Simulation summary

With WC, we obtain for V3 Zn1 (Pm-3n) a density of electronic states g(E) within roughly 0.2 eV on either side of the Fermi level of 1.849 states/eV per atom.

With DD-r2SCANH, we obtain for Br6 Ga1 Rb2 Y1 (R-3) (with the lattice vectors of Rb2ScGaBr6) a calculated VBM–CBM gap of 4.96 eV.